{"formula": "Y2ZnGeN4", "sg": "Pm", "case": "C substituting for N (next to 2 Ge), 1 in 16", "xc": "r2SCAN+D3(BJ)-ATM", "calculated widest gap near the Fermi level [eV]": 1.114, "calculated gap between filled and empty levels [eV]": 1.114}
{"formula": "VZrAt6", "sg": "P-31m, #162", "case": "neutral zirconium on the astatine site (Zr_At), 24-atom cell", "xc": "CAM-B3LYP", "remark": "doubtful: the run may have ended in a false, metastable or unconverged electronic or spin state", "calculated widest gap near the Fermi level [eV]": 3.624, "calculated gap between filled and empty levels [eV]": 3.624, "net spin moment of the cell [μB]": 10}
{"formula": "Ga2CaSiN4", "sg": "I-42m, #121", "case": "neutral native nitrogen interstitial (N_i), 32-atom cell", "xc": "LDA", "remark": "doubtful", "calculated widest gap near the Fermi level [eV]": 0.635}
{"formula": "KRbBrI", "sg": "P4/mmm, #123", "case": "iodine-site tellurium (Te_I), 1 in 8", "xc": "GGA-PBEsol", "calculated widest gap near the Fermi level [eV]": 3.022, "calculated gap between filled and empty levels [eV]": 0.120}